[DFT (PBEsol)] L10 CoNi [P4/mmm], (110) surface, 5.1 Å film: mean nearest-neighbour distance = 2.401 Å, slab thickness d between the centres of the outermost atoms = 3.390 Å, shortest interatomic distance d_min = 2.391 Å
[hybrid DFT (HSE06)] Zn2Ga2Al3 [C2/m], (100) surface, 11.4 Å film: work function = 4.30 eV
[DFT (r2SCAN)] Zn3GeTe2F6 [C2], substitutional Bi on the Te site (BiTe), 25% Bi substitution: lattice parameter along the a axis = 13.08 Å, b lattice parameter = 7.238 Å, lattice parameter c = 4.416 Å, ⟨dNN⟩ (dopant site, 4-fold coordination) = 2.702 Å, volumetric strain based on volume per atom = 2.161 %
[DFT (PBEsol)] Ga4Sc2La(100) [Immm], 6.1 Å thin film: electronic DOS in a window of about ±0.2 eV centered on the Fermi energy = 0.951 states/eV per atom
[PET-MAD-S 1.6 (machine-learned potential)] Pb2SSe [I41/amd]: formation energy = -0.69 eV per atom
[DFT (r2SCAN)] NbAgIn [Cmcm]: average volume per atom = 18.9 Å^3/atom
[r²SCAN+SOC] Sr2Ti2Bi2OF2 [I4/mmm], (100) surface, 8.1 Å film: work function = 2.36 eV
[DFT (r2SCAN)] ordered Zn0.5Cd0.5SnO3 [R3]: mh* (harmonic average over directions) = 2.118 m₀, Hill shear modulus = 80.84 GPa, Hill-averaged Young's modulus = 211.9 GPa, mixing energy relative to CdSnO3 and ZnSnO3 in the R3c structure = 15.35 meV per atom, νH = 0.310, longitudinal wave velocity of the polycrystalline aggregate = 6.410 km s⁻¹